Computed values

We ran PET-OMat-S (machine-learned potential) on IrNiSi [P4/nmm] and found that its wavenumber of the lowest-lying optical phonon at the Brillouin zone centre (negative if imaginary) is 95.12 cm^-1. We ran r2SCAN meta-GGA on a Ti-on-Zr substitution (14-fold site) in Pt5Zr3 [P4/mmm] (1 in 12) and found that its density of states within about 0.4 eV of the Fermi energy is 0.446 states/eV per atom. When Nb substituting for In in phi-AgIn2 [I4/mcm] (1 in 16) is calculated with v2-sregTM, the density of states within about 0.4 eV of the Fermi energy is 0.477 states/eV per atom. When the (010) surface of AgGe2As3 [Cc] (12.2 Å film) is calculated with vdW-DF-cx (remark: doubtful: it includes the strain energy of another functional's geometry), the surface energy γ is 0.70 J/m2.